Simulation summary

According to harmonic transition-state theory on rev-vdW-DF2, H loss from SiH4* to form SiH3* and H* on the Si-terminated (111) facet of C54-type TiSi2 already bearing 17.6 Ti adatoms per nm² (1.36 nm² surface supercell) (remark: this method missed its lab check on clean surfaces' barriers; an adsorbed state may be short-lived; it may split as it lands; the program warned about an electronic state; the saddle is mainly another motion than the bond's breaking) has a log10 of the forward rate constant in s⁻¹ (200 °C) of 12.1, a log10 of the forward rate constant in s⁻¹ (300 °C) of 12.1 and a log10 of the forward rate constant in s⁻¹ (400 °C) of 12.1. At the r2SCAN level, interstitial F at the coincidence interface of B20 CoSi(001) with N-terminated TiN(111) (area per solute 1.15 nm², supercell with 6:15 surface cells, rotation angle 0°, in-plane strains in TiN of 1.5% and -2.4%) (remark: not checked against measurements; an idealized interface, with no sites tried inside the TiN; may not be fully relaxed; the host has moments that may be an artifact; the interface was relaxed in a higher electronic state) shows a free-surface segregation energy from an interstitial site in bulk CoSi (negative if bound) (solute on the CoSi fracture surface) of -6.44 eV. At the a collision-limit estimate on ωB97M(2)//PBE0-D3(BJ) level, the gas-phase reaction WO2F2 → WOF2 + O (remark: not checked against measurements) shows a log10 of an upper bound on the high-pressure rate constant in s⁻¹ (200 °C) of -57.9, a log10 of an upper bound on the high-pressure rate constant in s⁻¹ (300 °C) of -44.7 and a log10 of an upper bound on the high-pressure rate constant in s⁻¹ (400 °C) of -35.5. According to r2SCAN+rVV10, the reaction O-H* + MoO2Cl2 → O-MoO2Cl* + HCl at a full inhibitor layer of ethanethiol (bound by EtSH + OH* → C2H5S* + H2O; 4.5 per nm²) on amorphous Al2O3 with 7.2 OH per nm² (1.11 nm² cell) (remark: an unconfirmed saddle; one patch of a glass that a learned potential made; the slab has a lower form) has a reacting H-Cl distance at the transition state of 1.69 Å, a reacting Mo-O distance at the transition state of 1.98 Å, a reacting O-H distance at the transition state of 1.10 Å and a reacting Mo-Cl distance at the transition state of 3.24 Å. According to HSE06, a near-interface N dangling bond back-bonded to two Si and one Ga for Si3N4 on polar GaN faces (1.1 Å into the amorphous Si3N4 from interface 1, the Ga face, (0001), of GaN against Si3N4, total charge 0, reaction: N• + H2 → N-H + H) (remark: one path at one site in one model; the released atom ends up bonded, not free; an end point may not be fully relaxed; more than one step, with one saddle converged; not checked against measurements) has an energy of the transition state relative to the neutral dangling bond alone and H2 in the gas of 2.04 eV. According to r2SCAN+rVV10 + harmonic transition-state theory on rescaled r2SCAN geometries and vibrations, interstitial C diffusion in Mo (space group Im-3m, no. 229) (P_CH4 = P_H2 = 1 bar, hypothetical dilute solution with compound formation suppressed) (remark: the same calculation in r2SCAN missed its lab check on diffusivities) has a log10 of the permeability in atoms/(m s) (100 °C) of -21.2, a log10 of the permeability in atoms/(m s) (400 °C) of 0.7 and a log10 of the permeability in atoms/(m s) (800 °C) of 11.0. According to RPBE//r2SCAN+rVV10, the reaction SiMe3(NMe2) → SiMe3* + NMe2* (dissociative adsorption) on bare anatase TiO2(101) (1.16 nm² cell) (remark: r2SCAN+rVV10 missed its lab check on barriers) has an activation barrier (from the adsorbed state) of 1.10 eV, a transition-state energy (relative to the separated reactants) of 1.57 eV, a reverse barrier of 0.87 eV and an overall barrier (largest rise from any state to a later one) of 1.57 eV. At the optB88-vdW//r2SCAN+rVV10 level, the reaction [C4H8O]* + Ru(dmbd)(CO)3 → [C4H8O]Ru(dmbd)(CO)2* + CO (Ru(dmbd)(CO)3 = tricarbonyl(2,3-dimethylbutadiene)ruthenium) at a full inhibitor layer of butanal (bound by butanal → C4H8O*; 0.9 per nm²) on amorphous Si3N4 film surface with NH2 and NH site densities of 4.3 and 4.3 nm⁻², respectively (1.16 nm² surface unit cell) (remark: not checked against measurements; a spectator ligand has slipped on or left its metal; its edge-sharing tetrahedra may be unusually reactive; one patch of a glass that a learned potential made; the slab has a lower form) shows a reaction energy (from the separated reactants to the adsorbed products) of 1.34 eV and a reaction energy (from the separated reactants to the separated products) of 1.64 eV. At the DD-PBE0 level, a-In-Ga-Zn-O (In:Ga:Zn = 3:2:1) containing an F_i defect (fluoride site in the -1 state, F–cation distances 2.05 Å (In) and 2.12 Å (Zn), E_F at the CB edge, ref. ½F2) (remark: a learned potential made the glass; not checked against measurements; one site in one model) shows a formation energy (charge -1) of -3.03 eV. At the scalar-relativistic LDA level, a pair of neutral Ga and W atoms in vacuum (lowest state found, referenced to the free atoms) (remark: not checked against measurements) shows an interaction energy (0.8 Å apart) of 449.3 eV and an interaction energy (0.9 Å apart) of 270.3 eV. According to PBEsol, Al4/Ru(0001) (most stable structure located, not reacted with the substrate) (remark: the same calculation in r2SCAN+rVV10 missed its lab check; a larger cell may hold a lower, longer shape) has a binding energy per atom against isolated adatoms (positive if bound) of 0.17 eV, an energy to detach one atom as an isolated adatom of 0.15 eV, an energy per atom relative to the bulk metal of -0.86 eV, a binding energy per atom against free atoms (positive if bound) of 4.67 eV and an energy to split into adsorbed clusters of 2 and 2 atoms of 0.65 eV. At the LAK on r2SCAN geometries level, an O atom (bonded to 2 In and 2 Zn; 3.38 Å from the defect) at interstitial H (charge +1; as a hydroxyl; nearest metals Ga at 2.4 Å, Zn at 2.5 Å, Zn at 2.6 Å, Zn at 3.1 Å and Ga at 3.2 Å) in amorphous mixed oxide of indium, gallium and zinc in the atomic proportions 5:1:3 (remark: such values missed their lab check; a learned potential made the glass; includes a lasting rearrangement of the glass) shows a quadrupole coupling C_Q of ¹⁷O of 2.55 MHz. At the RPBE//rev-vdW-DF2 level, the decomposition of adsorbed Al(CH3CH(CH3)O)Cl2 to surface-bound Al(CH3CH(CH3)O)Cl and one Cl adatom on the Al-terminated (110) surface of Al3Ti shows an activation barrier from the adsorbed reactant of 0.24 eV and an energy of the transition state relative to the gas-phase reactant of -1.23 eV. At the r2SCAN+rVV10 level, the etch step (*O)Si(OH)3 + H2O(g) → *OH + Si(OH)4(g) (H2O breaking the last Si-O back bond; once the site has reacted with 2 H2O) on amorphous SiO2 with 4.1 OH per nm² (at the Si that starts bonded to O at 1.62, O at 1.63, O at 1.63 and O at 1.63 Å, whose 1.63 Å bond breaks, 1.45 nm² cell) (remark: one patch of a glass that a learned potential made; one site of one small amorphous model; the surface is metastable, as it has a lower form) shows a highest occupied level of the slab (after the step, with any gaseous product gone, relative to vacuum) of -7.95 eV, a lowest unoccupied level of the slab (after the step, with any gaseous product gone, relative to vacuum) of -1.71 eV and a change in the cell's outward dipole (after the step, with any gaseous product gone, from the surface before the step) of -0.09 e Å. At the harmonic transition-state theory on RPBE//rev-vdW-DF2 level, the reaction AlFI2* → AlI2* + F* on Al-terminated Al3Ta(110) shows a log10 of the forward rate constant in s⁻¹ (200 °C) of 6.1, a log10 of the forward rate constant in s⁻¹ (300 °C) of 7.3, a log10 of the forward rate constant in s⁻¹ (400 °C) of 8.2, a log10 of the backward rate constant in s⁻¹ (300 °C, per site at unit coverages) of 11.9 and a log10 of the reaction probability per collision from the gas (300 °C) of 0.0. According to harmonic transition-state theory on optB88-vdW//rev-vdW-DF2, the reaction SiOH* → OH* + Si* on Si-terminated tetragonal MoSi2(112) (remark: the same calculation in rev-vdW-DF2 missed its lab check on barriers) has a log10 of the backward rate constant in s⁻¹ (300 °C, per site at unit coverages) of 2.1.